crystal  space group  method  main component Vzz of the EFG tensor at Pd [×10²¹ V/m²]  quadrupole asymmetry parameter for palladium  Pd NQCC (absolute value) [MHz]  Pd NQR frequency ν_NQR (highest line) [MHz]  main component Vzz of the EFG tensor at Sn [×10²¹ V/m²]  quadrupole asymmetry parameter for tin
BaPdRhSn2  #119  DFT-r2SCAN  3.25  0.00  51.9  15.6  11.4  0.64